tetragonal γ-lithium aluminate | r2SCAN+rVV10 | frequency of the lowest Γ-point optical mode: 123 cm-1 | ω_max(Γ) with LO–TO splitting: 945 cm-1
pekovite (SrSi2B2O8) | r2SCAN+rVV10 | frequency of the lowest Γ-point optical mode: 85 cm-1 | ω_max(Γ) with LO–TO splitting: 1222 cm-1
defect chalcopyrite zinc indium selenide | r2SCAN+rVV10 | frequency of the lowest Γ-point optical mode: 67 cm-1 | maximum phonon frequency ω_max: 239 cm-1
Na2AuSb (Cmcm) | r2SCAN+rVV10 | frequency of the lowest Γ-point optical mode: 42 cm-1 | ω_max(Γ) with LO–TO splitting: 211 cm-1 | mean polar phonon frequency: 100 cm-1
SrZrN2 (R-3m) | r2SCAN+rVV10 | frequency of the lowest Γ-point optical mode: 95 cm-1 | ω_max(Γ) with LO–TO splitting: 603 cm-1 | mean polar phonon frequency: 114 cm-1
Li5InB4 (P2/m) | r²SCAN | frequency of the lowest Γ-point optical mode: 48 cm-1 | highest Γ-point phonon frequency without LO–TO splitting: 844 cm-1
ordered Cd0.5Zn0.5Sb2 (F222) | r2SCAN+rVV10 | frequency of the lowest Γ-point optical mode: 36 cm-1 | ω_max(Γ) with LO–TO splitting: 179 cm-1
TlPbSe2 (Cmmm) | r²SCAN | frequency of the lowest Γ-point optical mode: 31 cm-1 | highest Γ-point phonon frequency without LO–TO splitting: 151 cm-1
K2SiAs2 (Ibam) | r2SCAN+rVV10 | frequency of the lowest Γ-point optical mode: 68 cm-1 | ω_max(Γ) with LO–TO splitting: 419 cm-1
Al3AsO6 (P-3) | r2SCAN+D4 | frequency of the lowest Γ-point optical mode: 102 cm-1 | ω_max(Γ) with LO–TO splitting: 874 cm-1 | minimum eigenvalue of the static dielectric tensor: 6.64
LiRaBr3 (I4/mcm) | r2SCAN+rVV10 | frequency of the lowest Γ-point optical mode: 14 cm-1 | ω_max(Γ) with LO–TO splitting: 310 cm-1 | mean polar phonon frequency: 61 cm-1
CsLaS2 (R-3m) | r2SCAN+rVV10 | frequency of the lowest Γ-point optical mode: 58 cm-1 | ω_max(Γ) with LO–TO splitting: 279 cm-1 | lowest polar phonon frequency: 102 cm-1 | static birefringence: 0.78
BiAsTeS2 (R3m) | r2SCAN+rVV10 | frequency of the lowest Γ-point optical mode: 42 cm-1 | ω_max(Γ) with LO–TO splitting: 268 cm-1 | mean polar phonon frequency: 76 cm-1
CdThSe3 (Cmcm) | r2SCAN+rVV10 | frequency of the lowest Γ-point optical mode: 25 cm-1 | maximum phonon frequency ω_max: 241 cm-1
KAuO2 (Pmmm) | r2SCAN+rVV10 | frequency of the lowest Γ-point optical mode: 100 cm-1 | ω_max(Γ) with LO–TO splitting: 684 cm-1
Si3(BO3)4 (I-43d) | r2SCAN+rVV10 | frequency of the lowest Γ-point optical mode: 57 cm-1 | ω_max(Γ) with LO–TO splitting: 1498 cm-1
Na5AuSe12 (P2_1) | r2SCAN+rVV10 | frequency of the lowest Γ-point optical mode: 20 cm-1 | ω_max(Γ) with LO–TO splitting: 266 cm-1
Au2SnBr6 (Fddd) | r2SCAN+rVV10 | frequency of the lowest Γ-point optical mode: 21 cm-1 | ω_max(Γ) with LO–TO splitting: 276 cm-1
LiTlTe (Pnma) | r2SCAN+rVV10 | frequency of the lowest Γ-point optical mode: 28 cm-1 | ω_max(Γ) with LO–TO splitting: 304 cm-1
Li2MoO4 (C2/c) | r2SCAN+rVV10 | frequency of the lowest Γ-point optical mode: 100 cm-1 | ω_max(Γ) with LO–TO splitting: 966 cm-1
Na5PS4Br2 (Amm2) | r2SCAN+rVV10 | frequency of the lowest Γ-point optical mode: 54 cm-1 | ω_max(Γ) with LO–TO splitting: 566 cm-1 | mean polar phonon frequency: 118 cm-1
Ag2GaBSe4 (Pc) | r2SCAN+rVV10 | frequency of the lowest Γ-point optical mode: 27 cm-1 | ω_max(Γ) with LO–TO splitting: 584 cm-1
BaGa2GeS6 (BGGS) (P1) | r2SCAN+rVV10 | frequency of the lowest Γ-point optical mode: 59 cm-1 | ω_max(Γ) with LO–TO splitting: 422 cm-1 | mean polar phonon frequency: 79 cm-1
SD-Li2PO2N | r2SCAN+rVV10 | frequency of the lowest Γ-point optical mode: 203 cm-1 | ω_max(Γ) with LO–TO splitting: 1192 cm-1 | mean polar phonon frequency: 480 cm-1